Calculated properties

HfCu2 (space group P6/mmm, no. 191), (0001) in-plane biaxial strain of +2.25%, no out-of-plane cell relaxation / DFT-HSE06 / min. optical phonon freq. at Γ (imag. as negative) 108.3 cm⁻¹
TeBr3 (space group Cm, no. 8) / optB88-vdW / min. optical phonon freq. at Γ (imag. as negative) 32.84 cm⁻¹
BaCu2In (space group R-3m, no. 166) / DFT-PBEsol / min. optical phonon freq. at Γ (imag. as negative) 56.37 cm⁻¹ / ab-plane electron-phonon resistivity at 300 K 19.35 μΩ-cm / 300 K lattice-scattering resistivity along c 114.6 μΩ-cm / total EPC strength λ 0.548 / conduction-electron mean free path at 300 K 5.643 nm
Ir4Ga3Ge (space group P4/mmm) / DFT-PBEsol / min. optical phonon freq. at Γ (imag. as negative) 44.63 cm⁻¹ / ab-plane electron-phonon resistivity at 300 K 13.48 μΩ-cm / 300 K lattice-scattering resistivity along c 11.71 μΩ-cm / total EPC strength λ 0.692 / conduction-electron mean free path at 300 K 11.41 nm
BaCaBeSb2 (space group Cmc21), at 1 GPa / DFT-r2SCAN / min. optical phonon freq. at Γ (imag. as negative) 55.11 cm⁻¹
CaSiTeO6 (space group P-6c2, no. 188) / MACE-MPA-0 (machine-learned potential) / min. optical phonon freq. at Γ (imag. as negative) 54.90 cm⁻¹
Ag2Rh5 (space group I4/mmm, no. 139), +2% [001] uniaxial strain / PET-OMat-S (machine-learned potential) / min. optical phonon freq. at Γ (imag. as negative) 59.20 cm⁻¹
BeZn4Te5 (space group I-4m2) / DFT-r2SCAN / min. optical phonon freq. at Γ (imag. as negative) 45.40 cm⁻¹ / average lattice thermal conductivity at 300 K 13.25 W/(m K) / in-plane (⊥ c) lattice thermal conductivity at 300 K 14.88 W/(m K) / isotopically pure lattice thermal conductivity κ_pure at 300 K, averaged over x, y and z 13.79 W/(m K)